{"formula": "(110) gallium(III) arsenide surface", "case": "d_slab = 18.1 Å", "xc": "HSE06@PBE", "calculated energy gap [eV]": 1.44, "observed": "bulk GaAs (F-43m): band gap 1.43 eV (bulk)"}